Calculated properties

## an O vacancy with added H near the interface of amorphous HfO2 on amorphous In3GaZn2O8, 0.1 Å into the amorphous HfO2 from interface 1
DFT-HSE06 results
remark: one site in one model; a lower structure may be missing; the passivant doesn't stay bonded at the defect; includes a wider rearrangement of the stack; not checked against measurements
passivation reaction energy (negative if exothermic) exchanging atoms with H2 molecules (Fermi level at mid-gap of amorphous In3GaZn2O8): -2.18 eV

## an O vacancy with added 2 H near the interface of amorphous Al2O3 on amorphous InGaZnO4, 2.5 Å into the amorphous InGaZnO4 from interface 2
HISS results
remark: one site in one model; a nearby site is lower; a lower state of another sort isn't counted; a lower structure may be missing; the passivant doesn't stay bonded at the defect; includes a wider rearrangement of the stack; an unsure charge correction; not checked against measurements
passivation reaction energy (negative if exothermic) exchanging atoms with H2 molecules (Fermi level at mid-gap of amorphous InGaZnO4): -3.74 eV

## Si dangling bond (backed by three O) with added H near the interface of SiO2 on Si(110), within non-crystalline SiO<sub>2</sub>, 4.3 Å from interface no. 2
HISS results
remark: one site in one model; a lower structure may be missing; the same calculation in HSE06 missed its lab check
passivation reaction energy (negative if exothermic) exchanging atoms with H2 molecules (Fermi level at mid-gap of Si): -1.68 eV

## defect complex of Sn_Ga and H near the interface of amorphous SiO<sub>2</sub> on amorphous InGaZnO<sub>4</sub>, within non-crystalline InGaZnO<sub>4</sub>, 0.2 Å from interface no. 1
HISS results
remark: one site in one model; not checked against measurements
passivation reaction energy (negative if exothermic) exchanging atoms with H2 molecules (Fermi level at mid-gap of amorphous InGaZnO4): -1.90 eV

## O vacancy with 2 added H atoms near the amorphous HfO<sub>2</sub>/amorphous InGa<sub>3</sub>Zn<sub>2</sub>O<sub>8</sub> interface, within non-crystalline HfO<sub>2</sub>, 0.1 Å from interface no. 2
HISS results
remark: one site in one model; the defect moves or rebonds away from this site; a lower structure may be missing; the passivant doesn't stay bonded at the defect; includes a wider rearrangement of the stack; not checked against measurements
passivation reaction energy (negative if exothermic) exchanging atoms with H2 molecules (Fermi level at mid-gap of amorphous InGa3Zn2O8): -2.82 eV